formula  symmetry  method  remark  result
orthorhombic AgCuO  Cmme, orthorhombic  GW (G0W0 from LDA)  doubtful: the step to a band edge, which was taken from another method's bands, may not hold here  calculated band gap 0.94 eV
hexagonal Zr4Al3C6  P6_3/mmc, hexagonal  GGA-PBEsol  -  cell length a 3.332 angstrom; lattice parameter c 32.82 angstrom; density 5.449 g/cm^3; average distance from each atom to its closest neighbor 2.162 angstrom; shortest Al–neighbor distance in the first coordination shell 1.924 angstrom; maximum distance from Al to its first-shell neighbors 2.046 angstrom